Computed values

compound	symmetry	method	result
Rh5Ni2Fe	#139	DFT (r2SCAN)	magnetic moment 0.89 μ_B/atom
Co3Ag5F12	#189	hybrid DFT (HSE06)	calculated band gap E_g 0.00 eV
Sc2Se2S	#12	DFT (r2SCAN)	energy separation ΔE to the next valence band 0.00 eV
MoScB2	#26	DFT (r2SCAN)	NN B–B separation 1.81 Å; Mo–B nearest-neighbor distance 2.29 Å; Sc–B nearest-neighbor distance 2.45 Å